Simulation summary

compound, case, functional, remark, result
H-passivated InN(000-1), "reaction CH3(g) + H* → CH4(g) (abstraction by a radical) at a surface N atom, H on three top atoms in four, 1.30 nm² cell", RPBE//r²SCAN+rVV10, r2SCAN+rVV10 missed its lab check on barriers, Ea from the adsorbed state 0.39 eV; transition state energy with respect to the isolated reactants 0.39 eV; reverse activation barrier measured from the adsorbed final state 0.44 eV
"hydroxylated hexagonal La2O3(0001), with 10.0 OH per nm²", "reaction O-H* + HfCp(NMe2)3 → O-Hf(C5H5)(NMe2)2* + HNMe2 (first ligand exchange), 1.20 nm² cell", rev-vdW-DF2//r²SCAN+rVV10, r2SCAN+rVV10 missed its lab check on barriers, activation energy Ea measured from the adsorbed state 0.26 eV; ETS relative to the separated reactants -0.86 eV; E(TS) − E(adsorbed products) 0.80 eV; overall energy barrier including desorption (largest rise from any state to a subsequent one) 0.26 eV
α-cristobalite SiO2(101) with 4.9 single silanols per nm², "etch step (*O)SiF3 + HCOOH(g) → *OH + SiF3(OCHO)(g) (HCOOH breaking the last Si-O back bond; once the site has reacted with 2 HF), 1.63 nm² cell", r²SCAN+rVV10, this method missed its lab check on barriers; a higher saddle may lie on the way; the saddle covers only a later part of the step; the saddle may be that of another motion, "Ea (from the adsorbed state) 1.03 eV; barrier height relative to the separated reactants 0.26 eV; overall energy barrier (largest increase from any state to a subsequent one, including desorption) 1.32 eV"
unpassivated GaP(110) surface, "etch step *GaCl2 + Cl2(g) → *GaCl2-Cl + Cl (on 1 P), where Cl is shared with Ga (Cl2 splitting its Cl-Cl bond; once the site has reacted with 2 Cl2), 1.25 nm² cell", HSE06-D3(BJ)//r²SCAN+rVV10, not checked against measurements; a barrierless path may exist; a higher saddle may lie on the way; a lower path may exist; the molecule first splits at other atoms; the saddle covers only a later part of the step, E_act (measured from the beginning of the reaction pathway) 0.40 eV; barrier height relative to the separated reactants -3.08 eV
OH-functionalized amorphous InGaZnO4 (6.9 groups/nm²), "reaction O-H* + SnBr4 → O-SnBr3* + HBr (first ligand exchange), 1.16 nm² cell", RPBE//r²SCAN+rVV10, r2SCAN+rVV10 missed its lab check on barriers; a higher saddle may lie on the way; a lower path may exist; no saddle was found; one patch of a glass that a learned potential made; other bonds change too, activation energy Ea measured from the adsorbed state 0.63 eV; overall energy barrier including desorption (largest rise from any state to a subsequent one) 0.75 eV
bare (111) facet of bixbyite-structured In2O3, "ligand transfer O* + COF2 → O-COF* + F*, which hands F to a top In atom (originally bonded to 5 O), 1.78 nm² cell", rev-vdW-DF2//r²SCAN+rVV10, not checked against measurements; a barrierless path may exist; a higher saddle may lie on the way; the saddle covers only a later part of the step, Ea from the adsorbed state 0.04 eV; TS energy relative to separated reactants -0.99 eV
H-terminated Si(100)-(2×1) with one H per dimer atom, "reaction Si-H* + SiH2(NMe2)2 → Si-SiH2(NMe2)* + HNMe2 (ligand exchange on a hydrogen-ended surface), 1.18 nm² cell", HSE06-D3(BJ)//r²SCAN+rVV10 with a ωB97M-V cluster correction, not checked against measurements; a higher saddle may lie on the way, activation energy Ea measured from the adsorbed state 1.11 eV; ETS relative to the separated reactants 0.48 eV; reverse activation energy from an intermediate 0.32 eV
hydrogenated amorphous SiCN with 21 atomic percent hydrogen (simulated as Si46N32C26H28), "reaction Si-C + H2 → Si-H + H-C of one molecule with one Si-C bond, at the bond with the lowest transition state found", PBE0-D3(BJ) on r²SCAN+rVV10 geometries, "barely checked against measurements; the glass is a bond-switching model; this glass's gap and easiest reactions may be those of defects; probably about 0.2 eV too low, to judge by coupled cluster on molecules", activation barrier ΔE‡ referenced to the molecule's most stable precursor state at the bond 1.29 eV